| Formula | Case | Functional | Remark | Result |
|---|---|---|---|---|
| cyclo[C(CC)CCC(CH3)(O)CHCH]_ad → CH3C(O)CHCHC(CC)CC_ad on the (10-11) surface of Ru | - | r2SCAN+rVV10//rev-vdW-DF2 | not checked against measurements | reaction energy (each species adsorbed separately) -0.42 eV |
| the reaction AlH3* → AlH2* + H* on Al-terminated Al3Ti(110) | - | optB88-vdW//rev-vdW-DF2 | this method puts whole depositions too far uphill | reaction energy (each species adsorbed separately) 0.10 eV |
| clean W(110) | reaction [C4H7O]* + Mo(PhEt)2 → [C4H7O]Mo(PhEt)* + PhEt (Mo(PhEt)2 = bis(ethylbenzene)molybdenum) at a full inhibitor layer of butanal (bound by butanal → C4H7O* + ½ H2; 4.0 per nm²), cell footprint 1.48 nm² | rev-vdW-DF2//r2SCAN+rVV10 | not checked against measurements | reaction energy (from the separated reactants to the adsorbed products) 0.88 eV |
| surface reaction CH3C_ads → CH3_ads + C_ads over Ir(211) | - | RPBE//rev-vdW-DF2 | not checked against measurements | reaction energy (each species adsorbed separately) 0.40 eV |